Within PET-OMAD-S (machine-learned potential), the hafnium titanium nitride Hf₂TiN₃ (P3̄m1, no. 164) (ε_biax = +1.5% in the (0001) plane) is found to have a strain energy of 5.546 meV/atom and an avg. in-plane stress (+ = tension) of 5.524 GPa.

Within PET-MAD-S 1.6 (machine-learned potential), PtCu₃Al₆ intermetallic (Pm, no. 6) (-1% [001] uniaxial strain) is found to have a strain energy of 0.953 meV/atom and a uniaxial stress σ (positive in tension) of -2.023 GPa.

SnCSi6 (P-42m) (-1.5% biaxial strain in the (001) plane) was studied in PBEsol, where its strain energy equals 4.319 meV/atom and its avg. in-plane stress (+ = tension) equals -2.489 GPa.

Within PET-OMAD-S+D3(BJ) (machine-learned potential), zinc-blende indium monophosphide (ε_biax = +0.5% in the (001) plane) is found to have a strain energy of 0.299 meV/atom and an avg. in-plane stress (+ = tension) of 0.405 GPa.

the hafnium vanadium carbide HfV₄C₃ (P6₃/mmc, no. 194) (+1% [0001] uniaxial strain) was studied in PET-MAD-S 1.6 (machine-learned potential), where its strain energy equals 1.080 meV/atom and its uniaxial stress σ (positive in tension) equals 3.096 GPa.

the yttrium gallium nitride YGaN₂ (P3m1, no. 156) (ε_biax = -2.4% in the (0001) plane) was studied in LDA (VWN) (remark: doubtful: it includes the strain energy of another functional's geometry), where its strain energy equals 1.096 meV/atom.

Ta₂Se₈I (I422, no. 97) (ε_biax = +0.8% in the (001) plane) was studied in PBEsol, where its strain energy equals 0.592 meV/atom and its avg. in-plane stress (+ = tension) equals 0.434 GPa.

Within MACE-MPA-0 (machine-learned potential), In2SiGeO7 (Cm) (+0.8% uniaxial strain along [001]) is found to have a strain energy of 0.326 meV/atom and a uniaxial stress σ (positive in tension) of 1.022 GPa.

Within PBE+D3(BJ), wurtzite copper monochloride (P6₃mc, no. 186) (uniaxial strain ∥ [11̄00]: +2%, transverse dimensions constant) is found to have a strain energy of 1.348 meV/atom and a uniaxial stress σ (positive in tension) of 1.122 GPa.

Within PET-OMat-S+D3(BJ) (machine-learned potential), WMo3S8 (Imm2) (-0.75% uniaxial strain along [100]) is found to have a strain energy of 0.631 meV/atom and a uniaxial stress σ (positive in tension) of -1.564 GPa.

Within MACE-MPA-0 (machine-learned potential), Fe₂Co₂PtNi intermetallic (P4mm, no. 99) (ε_biax = +2.4% in the (001) plane, all other strains zero) is found to have a strain energy of 16.50 meV/atom and an avg. in-plane stress (+ = tension) of 8.511 GPa.

the magnesium cobalt oxide MgCoO₂ (Cm, no. 8) (ε_biax = -0.5% in the (100) plane) was studied in MACE-MPA-0 (machine-learned potential), where its strain energy equals 0.360 meV/atom and its avg. in-plane stress (+ = tension) equals -0.934 GPa.

Within PET-OMat-S (machine-learned potential), CoMnC₂O₆ (R3̄, no. 148) (ε_biax = -2.25% in the (0001) plane, all other strains zero) is found to have a strain energy of 10.28 meV/atom and an avg. in-plane stress (+ = tension) of -7.596 GPa.

ordered ZnS₀.₇₅Se₀.₂₅ (P3m1, no. 156) (+1% [112̄0] uniaxial strain) was studied in PET-OMat-S (machine-learned potential), where its strain energy equals 0.559 meV/atom and its uniaxial stress σ (positive in tension) equals 0.838 GPa.

Within PET-OMat-S (machine-learned potential), Fe₂CoNi intermetallic (Pmmm, no. 47) (ε_biax = +1% in the (001) plane) is found to have a strain energy of -3.971 meV/atom and an avg. in-plane stress (+ = tension) of -3.573 GPa.

rock-salt BaTe (Fm-3m) (-3% uniaxial strain along [111]) was studied in PBE+D3(BJ), where its strain energy equals 3.349 meV/atom and its uniaxial stress σ (positive in tension) equals -0.787 GPa.